Simulation summary

transition-state theory on HSE06-D3(BJ)//r2SCAN+rVV10 predicts that the reaction O-H* + HfCp2Me2 → O-Hf(C5H5)2Me* + CH4 (HfCp2Me2 = bis(cyclopentadienyl)dimethylhafnium) on amorphous Al2O3 with 7.2 OH/nm² (1.11 nm² cell, gas at 10 Pa) (remark: r2SCAN+rVV10 missed its lab check on sticking probabilities; one patch of a glass that a learned potential made; the slab has a lower form) has a log10 of the reverse rate constant in s⁻¹ (250 °C) of -8.1 and a log10 of the reaction probability per collision (250 °C) of -0.1.

transition-state theory on r2SCAN+rVV10 predicts that the reaction SiH(NMe2)3 → Si(NMe2)3* + H* (SiH(NMe2)3 = tris(dimethylamino)silane) at a full inhibitor layer of (dimethylamino)trimethylsilane (bound by SiMe3(NMe2) → SiC5H14N* + ½ H2; 2.0 per nm²), less one molecule per cell, on clean W(110) surface (1.48 nm² cell, gas at 10 Pa) (remark: not checked against measurements; from a constrained structure, not a true saddle; with estimated vibrations) has a log10 of the reverse rate constant in s⁻¹ (250 °C) of 8.5 and a log10 of the reaction probability per collision (250 °C) of 0.0.

transition-state theory on optB88-vdW//r2SCAN+rVV10 gives the reaction RuO4 → RuO3* + O* at a full inhibitor layer of pyridine (bound by pyridine → pyridine*; 2.5 per nm²) on clean Ru(0001) surface (1.57 nm² cell, gas at 10 Pa) (remark: not checked against measurements; an unconfirmed saddle; its electronic state is in doubt; other bonds change too; with estimated vibrations) a log10 of the reverse rate constant in s⁻¹ (250 °C) of 9.8 and a log10 of the reaction probability per collision (250 °C) of 0.0.

transition-state theory on r2SCAN+rVV10 predicts that the reaction MoCl5 → MoCl4* + Cl* at a full inhibitor layer of 1-hexyne (bound by BuCCH → C6H9* + ½ H2; 5.6 per nm²), less one molecule per cell, on clean TiN(100) surface (1.78 nm² cell, gas at 10 Pa) (remark: not checked against measurements; from a constrained structure, not a true saddle; other bonds change too; the inhibitors move aside, over an unknown barrier; the top may be a constrained point on the way into the layer; with estimated vibrations) has a log10 of the reverse rate constant in s⁻¹ (400 °C) of -7.7.

transition-state theory on r2SCAN+rVV10 predicts that the reaction [C5H7O2]* + HfCp(NMe2)3 → NMe2* + [C5H7O2]Hf(C5H5)(NMe2)2* (HfCp(NMe2)3 = (cyclopentadienyl)tris(dimethylamido)hafnium) at a full inhibitor layer of acetylacetone (enol) (bound by Hacac → C5H7O2* + ½ H2; 2.7 per nm²), less one molecule per cell, on bare Cu(111) (1.48 nm² cell, gas at 10 Pa) (remark: not checked against measurements; a product has no bond to the surface, and might desorb; an unconfirmed saddle; with estimated vibrations) has a log10 of the reverse rate constant in s⁻¹ (250 °C) of -1.6.

transition-state theory on HSE06-D3(BJ)//r2SCAN+rVV10 predicts that the reaction MoF6 → MoF5* + F* (with one of the surface's O pulled off it and onto the Mo in the product's settled form) on amorphous HfO2 with 6.7 OH/nm² (1.19 nm² cell, gas at 10 Pa) (remark: r2SCAN+rVV10 missed its lab check on sticking probabilities; a higher saddle may lie on the way; one patch of a glass that a learned potential made; other bonds change too) has a log10 of the reverse rate constant in s⁻¹ (250 °C) of -0.7 and a log10 of the reaction probability per collision (250 °C) of 0.0.

transition-state theory on r2SCAN+rVV10 gives the reaction MoCl5 → MoCl4* + Cl* at a full inhibitor layer of imidazole (bound by imidazole → C3H3N2* + ½ H2; 5.9 per nm²) on clean Mo(110) surface (1.54 nm² cell, gas at 10 Pa) (remark: not checked against measurements; each molecule is taken to wait as the bound ion; with estimated vibrations) a log10 of the reverse rate constant in s⁻¹ (400 °C) of 1.5.

transition-state theory on ωB97M-V//r2SCAN+rVV10 gives the reaction N-H* + HfCp(NMe2)3 → N-Hf(C5H5)(NMe2)2* + HNMe2 (HfCp(NMe2)3 = (cyclopentadienyl)tris(dimethylamido)hafnium) on amorphous Si3N4 slab terminated by F (4.3 per nm²) and NH (4.3 per nm²) (1.16 nm² cell, gas at 10 Pa) (remark: r2SCAN+rVV10 missed its lab check on sticking probabilities; crowded by its periodic images; its edge-sharing tetrahedra may be unusually reactive; one patch of a glass that a learned potential made; other bonds change too; the slab has a lower form) a log10 of the reverse rate constant in s⁻¹ (250 °C) of 2.7 and a log10 of the reaction probability per collision (250 °C) of -5.2.

transition-state theory on r2SCAN+rVV10 predicts that the reaction N-H* + MoO2Br2 → N-MoO2Br* + HBr on AlN(0001), with NH2 on three in four of the top Al atoms and NH3 on the rest (1.00 nm² cell, gas at 10 Pa) (remark: this method missed its lab check on sticking probabilities; the adsorbed by-product has given its proton to another atom; the polar slab has an unscreened field) has a log10 of the reverse rate constant in s⁻¹ (250 °C) of 11.4.

transition-state theory on optB88-vdW//r2SCAN+rVV10 predicts that the reaction O-H* + MoCl5 → O-MoCl4* + HCl on Cu native-oxide surrogate, Cu2O(100) with 5.6 bridging OH per square nanometer (1.43 nm² cell, gas at 10 Pa) (remark: r2SCAN+rVV10 missed its lab check on sticking probabilities; a lower path may exist) has a log10 of the reverse rate constant in s⁻¹ (250 °C) of 7.9 and a log10 of the reaction probability per collision (250 °C) of 0.0.

transition-state theory on optB88-vdW//r2SCAN+rVV10 gives the reaction O-H* + Ru(acac)3 → O-Ru(acac)2* + Hacac (Ru(acac)3 = tris(acetylacetonato)ruthenium) at a full inhibitor layer of bis(dimethylamino)dimethylsilane (bound by SiMe2(NMe2)2 + H* → SiC4H12N* + C2H7N; 0.7 per nm²) on methyl-terminated amorphous SiO2 with residual OH (2.8 Si-CH3 and 1.4 OH per nm²), a model of SiOCH (1.45 nm² cell, gas at 10 Pa) (remark: not checked against measurements; one patch of a glass that a learned potential made; the slab may have a lower form; with estimated vibrations) a log10 of the reverse rate constant in s⁻¹ (250 °C) of 8.7, a log10 of the rate constant of desorption of the gaseous product in s⁻¹ (250 °C) of 12.4 and a log10 of the reaction probability per collision (250 °C) of -20.0.

transition-state theory on r2SCAN+rVV10 gives the reaction O-H* + SiHCl3 → O-SiHCl2* + HCl on a-Si2N2O surface with 1.7 NH2 nm⁻², 3.4 OH nm⁻² and 3.4 NH nm⁻² (1.18 nm² cell, gas at 10 Pa) (remark: this method missed its lab check on sticking probabilities; its edge-sharing tetrahedra may be unusually reactive; one patch of a glass that a learned potential made; the adsorbed by-product has given its proton to another atom; the slab has a lower form) a log10 of the reverse rate constant in s⁻¹ (250 °C) of 1.5.

transition-state theory on r2SCAN+rVV10 gives the reaction O-H* + Hf(NMe2)4 → O-Hf(NMe2)3* + HNMe2 (Hf(NMe2)4 = tetrakis(dimethylamido)hafnium) at a full inhibitor layer of acetic acid (bound by AcOH + OH* → C2H3O2* + H2O; 3.8 per nm²), less one molecule per cell, on model ruthenium native oxide, disordered RuO2 on Ru(0001), OH density 3.8 per nm² (1.57 nm² cell, gas at 10 Pa) (remark: not checked against measurements; from a constrained structure, not a true saddle; one patch of a glass that a learned potential made; other bonds change too; the reference layer relaxed to a lower form; with estimated vibrations) a log10 of the reverse rate constant in s⁻¹ (250 °C) of 12.4 and a log10 of the reaction probability per collision (250 °C) of 0.0.

transition-state theory on r2SCAN+rVV10 predicts that the reaction Hf(NMe2)4 → C8H23HfN4* + H* (by C-H scission; Hf(NMe2)4 = tetrakis(dimethylamido)hafnium) at a full inhibitor layer of bis(dimethylamino)dimethylsilane (bound by SiMe2(NMe2)2 → SiC4H12N* + C2H6N*; 1.3 per nm²) on bare C54-phase TiSi2(001) (1.57 nm² cell, gas at 10 Pa) (remark: not checked against measurements; a product has no bond to the surface, and might desorb; the slab has a lower form; with estimated vibrations) has a log10 of the reverse rate constant in s⁻¹ (250 °C) of 10.0.

transition-state theory on r2SCAN+rVV10 predicts that the reaction O-H* + Ru(tmm)(CO)3 → O-Ru(CO)3(tmm·H)* (Ru(tmm)(CO)3 = tricarbonyl(trimethylenemethane)ruthenium) at a full inhibitor layer of (dimethylamino)trimethylsilane (bound by SiMe3(NMe2) + H* → SiC3H9* + C2H7N; 2.7 per nm²), less one molecule per cell, on amorphous MoO3, OH coverage 4.1 nm⁻² (native MoOx model) (1.46 nm² cell, gas at 10 Pa) (remark: not checked against measurements; from a constrained structure, not a true saddle; one patch of a glass that a learned potential made; with estimated vibrations) has a log10 of the reverse rate constant in s⁻¹ (250 °C) of 5.7.